Within DSH, K2MgGeO4 [I-4] is found to have a calculated bandgap of 7.83 eV.
Within HSE06, C₃GeSi₆ [R3m, #160] is found to have a calculated bandgap of 0.00 eV.
Within HSE06, Ta₂Hf₂CN₃ [P3m1, #156] is found to have a calculated bandgap of 0.00 eV.
Within HSE06, Co₄MoZr [F-43m, #216] is found to have a calculated bandgap of 0.00 eV.